Crystal  Space group  System  Functional  Remark  Result
rhombohedral BaTiO3  R3m  C on O's site, with the pure elements as reservoirs  rev-vdW-DF2 with HSE06 band edges  an unsure finite-size correction; not checked against measurements  ΔH_f (E_F = E_VBM + E_g/2) 5.11 eV; thermodynamically stable charge state at E_F = E_VBM + E_g/2 6 e
zincblende ZnSe  F-43m  boron-for-zinc substitution, chemical potentials referenced to the elemental phases  r²SCAN with HSE06 band edges  not checked against measurements  ΔH_f (E_F = E_VBM + E_g/2) 2.62 eV; thermodynamically stable charge state at E_F = E_VBM + E_g/2 1 e
cubic InAs  F-43m  interstitial argon, chemical potentials referenced to the elemental phases  r²SCAN+rVV10 with HSE06 band edges  a lower state may be missing; not checked against measurements  ΔH_f (E_F = E_VBM + E_g/2) 3.03 eV; thermodynamically stable charge state at E_F = E_VBM + E_g/2 0.00 e
ZnTe  F-43m  iodine-for-tellurium substitution, chemical potentials referenced to the elemental phases  r²SCAN+rVV10 with HSE06 band edges  not checked against measurements  ΔH_f (E_F = E_VBM + E_g/2) 0.70 eV; thermodynamically stable charge state at E_F = E_VBM + E_g/2 1 e
hexagonal CdS  -  boron-for-cadmium substitution, chemical potentials referenced to the elemental phases  rev-vdW-DF2 with HSE06 band edges  not checked against measurements  ΔH_f (E_F = E_VBM + E_g/2) 1.19 eV; thermodynamically stable charge state at E_F = E_VBM + E_g/2 1 e
Zn2SnO4  P4122  H on O's site, on the 8d site with 3 Zn + 1 Sn neighbours at a mean 2.04 Å, with the pure elements as reservoirs  r²SCAN with HSE06 band edges  not checked against measurements  ΔH_f (E_F = E_VBM + E_g/2) 2.62 eV; thermodynamically stable charge state at E_F = E_VBM + E_g/2 1 e
rhombohedral Sb2Te3  -  carbon-for-tellurium substitution, Wyckoff position 6c, 3-fold coordinated by Sb, mean distance 3.00 Å, elemental reservoirs  r²SCAN+rVV10 with HSE06 band edges  an unsure finite-size correction; not checked against measurements  ΔH_f (E_F = E_VBM + E_g/2) 3.64 eV; thermodynamically stable charge state at E_F = E_VBM + E_g/2 -2 e
h-BN  P63/mmc  P on B's site, with the pure elements as reservoirs  rev-vdW-DF2 with HSE06 band edges  not checked against measurements  ΔH_f (E_F = E_VBM + E_g/2) 3.71 eV; thermodynamically stable charge state at E_F = E_VBM + E_g/2 0.00 e
Si-I  -  niobium at a substitutional site, chemical potentials referenced to the elemental phases  rev-vdW-DF2 with HSE06 band edges  not checked against measurements  ΔH_f (E_F = E_VBM + E_g/2) 3.25 eV; thermodynamically stable charge state at E_F = E_VBM + E_g/2 0.00 e
4H-SiC  -  interstitial zinc, chemical potentials referenced to the elemental phases  DFT-HSE06  a lower state may be missing; not checked against measurements  ΔH_f (E_F = E_VBM + E_g/2) 6.57 eV; thermodynamically stable charge state at E_F = E_VBM + E_g/2 2 e; E_f(q = +2, E_F = E_VBM) 3.43 eV; E_f(q = 0, E_F = E_VBM) 8.57 eV
monoclinic As2Te3  -  phosphorus-for-tellurium substitution, 4i Wyckoff site, 3 As neighbours, mean distance 2.80 Å, chemical potentials set to the elemental phases  DFT-HSE06  not checked against measurements  ΔH_f (E_F = E_VBM + E_g/2) 0.64 eV; thermodynamically stable charge state at E_F = E_VBM + E_g/2 -1 e; E_f(q = -1, E_F = E_VBM) 1.02 eV
HfZrO4  Cmmm  interstitial Ta, with the pure elements as reservoirs  r²SCAN with HSE06 band edges  a lower state may be missing; an unsure finite-size correction; not checked against measurements  ΔH_f (E_F = E_VBM + E_g/2) -0.81 eV; thermodynamically stable charge state at E_F = E_VBM + E_g/2 5 e
ZrO2  Pca21  interstitial Cl, with the pure elements as reservoirs  rev-vdW-DF2 with HSE06 band edges  a lower state may be missing; the guest may have taken a host atom's site; not checked against measurements  ΔH_f (E_F = E_VBM + E_g/2) 3.10 eV; thermodynamically stable charge state at E_F = E_VBM + E_g/2 -1 e
C40 MoSi2  -  interstitial iron, chemical potentials referenced to the elemental phases  r²SCAN with HSE06 band edges  an unsure finite-size correction; a lower state may be missing; not checked against measurements  ΔH_f (E_F = E_VBM + E_g/2) 3.42 eV; thermodynamically stable charge state at E_F = E_VBM + E_g/2 -2 e
beta-Si3N4  P63/m  interstitial sodium, chemical potentials referenced to the elemental phases  DFT-HSE06  a lower state may be missing; not checked against measurements  ΔH_f (E_F = E_VBM + E_g/2) 0.44 eV; thermodynamically stable charge state at E_F = E_VBM + E_g/2 1 e; E_f(q = +1, E_F = E_VBM) -2.44 eV
monoclinic Ga2O3  -  arsenic-for-oxygen substitution, 4i Wyckoff site, 3 Ga neighbours, mean distance 1.87 Å, chemical potentials set to the elemental phases  r²SCAN with HSE06 band edges  not checked against measurements  ΔH_f (E_F = E_VBM + E_g/2) 5.94 eV; thermodynamically stable charge state at E_F = E_VBM + E_g/2 1 e